compound & symmetry & system & functional & remark & magnetization M [μ_B/atom] & expt. \\
\hline
VSe$_2$ (vanadium(IV) selenide) & - & sheet, -1.5% uniaxial strain along the shortest lattice vector & DFT (PBE) & doubtful & 0.23 & - \\
Cd$_4$Mn$_2$S$_3$Se$_3$ & #156 & constrained to the Cd$_4$Zn$_2$S$_3$Se$_3$ lattice & PBEsol0 & - & 0.83 & - \\
Li$_2$CuMn$_3$O$_8$ & #166 & - & PBE+U & - & 0.72 & - \\
Ni (nickel) & - & - & PW91 & - & 0.66 & saturation moment per atom = 0.616 μB (extrapolated to 0 K) \\
MnBr$_2$ (manganese dibromide) & #12 & sheared by +4.5% between the [010] and [001] axes & rev-vdW-DF2 & - & 0.00 & - \\
MnCoNi$_2$ & #47 & ε_[001] = +1%, uniaxial & AM05 & - & 0.00 & - \\
Li4Cr3NiO8 & R-3m & - & WC & not the ground state & 0.62 & - \\
CrFeAlSb & #4 & ε_[001] = +2%, uniaxial & optB86b-vdW & - & 0.98 & - \\
IrMn & P4/mmm & +2.4% biaxial strain in the (001) plane, other dimensions held & SCAN & - & 0.00 & - \\
TiReS$_2$Se$_2$ & #187 & at 6 gigapascals & PBE+D3(BJ) & - & 0.04 & - \\
ZrVN2 & P4/mmm & on the lattice of ZrTiN2 & DFT (PBEsol) & - & 0.35 & - \\
MnTe (manganese monotelluride) & #119 & - & RPBE & - & 0.00 & - \\
alpha′-NaV$_2$O$_5$ & - & at 6 gigapascals & DFT (PBEsol) & - & 0.02 & - \\
GdGa$_3$O$_6$ & #8 & - & DFT (PBE) & - & 0.70 & - \\
CoNiAl$_2$ & #123 & (110) in-plane biaxial strain of -3.6% & LAK & - & 0.31 & - \\
BaFe$_3$NiC & #191 & - & DFT (PBE) & - & 1.03 & - \\
NiI$_3$O$_9$ & #143 & - & PBE+U & - & 0.08 & - \\
LaCoAgSi$_2$ & #119 & - & DFT (PBEsol) & - & 0.20 & - \\
AgCo & P-6m2 & - & DFT (PBE) & - & 0.87 & - \\
MoReS$_2$Se$_2$ & #187 & - & r2SCAN+rVV10 & - & 0.13 & - \\
MnBi$_2$Te$_4$ & #166 & ε_[11-20] = -4.5%, uniaxial & DFT-LDA & - & 0.71 & - \\
Mg$_2$Dy & #194 & - & DFT (PBEsol) & - & 1.58 & - \\
MnCr$_2$O$_4$ (manganese(II) chromite) & #216 & (001) in-plane biaxial strain of +2% & DFT-LDA & - & 0.86 & unstrained MnCr2O4 (spinel, Fd-3m): saturation moment per atom = 0.166 μB (0 K) \\
Fe2Co4InSi & R-3m & - & DFT (PBE) & - & 1.34 & - \\